Computed values

1. ZnO (P3m1): M08-HX calculated band gap 5.90 eV; vs lab value: ZnO (phase not stated): band gap 3.37 eV (direct, bulk, approximate)
2. SrVSbO6 (P-1), P-1 order with 33% unlike pairs: SCAN+rVV10 calculated band gap 2.82 eV
3. carbon dioxide (CO2) (P4_2/mnm), at 3 GPa: DD-RSH-CAM calculated band gap 11.97 eV
4. W3MoO12 (I4mm), at 9 GPa: GW (G₀W₀@HSE06) calculated band gap 1.47 eV
5. VWZn (P3m1), +1% biaxial strain in the (11-20) plane: PBEsol calculated band gap 0.00 eV
6. Ga4AlSb5 (Cm), +1.6% biaxial strain in the (11-20) plane: PBEsol calculated band gap 0.00 eV; vs lab value: Al0.2Ga0.8Sb (alloy, F-43m): band gap 0.94 eV (300 K, cast ingot, p-type 8.6e17 to 2.8e18 cm-3, optical)
7. TaPt2Al3 (P4/mmm), on the lattice of TaCo2Al3: r²SCAN calculated band gap 0.00 eV
8. Ba3Fe2SnO9 (P-3m1): LDA calculated band gap 0.00 eV
9. La4Ag3Au (P4/mmm), at 4 GPa: PBEsol calculated band gap 0.00 eV
10. MgSn2O3 (C2/m), -3% biaxial strain in the (001) plane, other dimensions held: DSH calculated band gap 2.40 eV
11. CaPtGa6 (P4/mmm): OFR2 calculated band gap 0.00 eV
12. CdZnO2 (P3m1), +1% uniaxial strain along [1-100]: r²SCAN calculated band gap 0.25 eV
13. Zr6FeCu5 (Immm): PBEsol calculated band gap 0.00 eV
14. Na4GaBr5 (C2/m): PBEsol calculated band gap 3.20 eV
15. Sr3In2O4Te2 (R-3m), on the lattice of Sr3Bi2O4Te2: HISS+SOC calculated band gap 0.00 eV
16. CoAu3In4 (P-3m1): HSE12s+SOC calculated band gap 0.00 eV